Computed values

We ran GGA-PBEsol on a 2D sheet of TaPtSe2Te2 and found that its unit-cell edge length a is 3.636 Å, its unit-cell parameter b is 6.110 Å, its mean distance to the closest neighbouring atom is 2.584 Å and its vertical distance between the top and bottom atoms is 3.715 Å.
When NO2 (No. 2) (at 4.5 GPa) is calculated with HSE06+D3, the unit-cell edge length a is 3.760 Å, the unit-cell parameter b is 3.712 Å, the length of lattice vector c is 4.859 Å, the volumetric mass density is 2.364 g/cc, the mean distance to the closest neighbouring atom is 1.186 Å and the shortest center-to-vertex distance in the O coordination polyhedron is 1.186 Å. Experimentally, NO2 (solid, Im-3) at ambient pressure has a density of 1.979 g/cm³ (78 K).
When ordered Sr2InZn3Sn1.5Ge2.5 (No. 42) (-1.5% biaxial strain in the (001) plane) is calculated with r²SCAN, the unit-cell edge length a is 9.027 Å, the unit-cell parameter b is 9.133 Å, the length of lattice vector c is 21.94 Å, the volumetric mass density is 6.211 g/cc, the mean distance to the closest neighbouring atom is 2.763 Å and the shortest center-to-vertex distance in the Zn coordination polyhedron is 2.465 Å.
When Hf3Ru2Fe (P4/mmm) (at 12 GPa) is calculated with GGA-PBEsol, the unit-cell edge length a is 3.118 Å, the length of lattice vector c is 9.326 Å, the volumetric mass density is 14.53 g/cc, the mean distance to the closest neighbouring atom is 2.688 Å and the mean radius of the first coordination shell around the hafnium site is 2.833 Å.